Calculated properties

an N dangling bond (backed by two Ga and one Al) with Se in place of the N near the interface of Si3N4 on the polar faces of Al0.25Ga0.75N, 1.1 Å into the Al0.25Ga0.75N from interface 2, the N face, (000-1), of Al0.25Ga0.75N against Si3N4
functional: HSE
remark: one site in one model; a metastable level; the carrier is trapped on other atoms nearby; this method missed its lab check
thermodynamic charge transition level ε(-1/-2) referenced to the Al$_{0.25}$Ga$_{0.75}$N valence band maximum: 3.61 eV

an N dangling bond (backed by three Ga) with added F near the interface of SiO2 on the polar faces of Al0.25Ga0.75N, 1.1 Å into the Al0.25Ga0.75N from interface 2, the N face, (000-1), of Al0.25Ga0.75N against SiO2
functional: r²SCAN
remark: one site in one model; one charge is only metastable; a lower structure may be missing; the passivant also bonds to other atoms; a nearby site is lower; a lower state of another sort isn't counted; the same calculation in HSE06 missed its lab check
thermodynamic charge transition level ε(+1/0) referenced to the Al$_{0.25}$Ga$_{0.75}$N valence band maximum: -0.81 eV